DFT results

Formula	Symmetry	System	Theory	Remark	Binding energy E$_b$ for Al$_{\mathrm{Hf}}^{-1}$ + N$_{\mathrm{O}}^{+3}$ -> (Al$_{\mathrm{Hf}}$–N$_{\mathrm{O}}$)$^{+2}$ (positive if bound) [eV]
monoclinic HfO2	P21/c	Al on Hf's site next to N on O's site	PBE0	the host may rearrange around N_O(+3)	2.97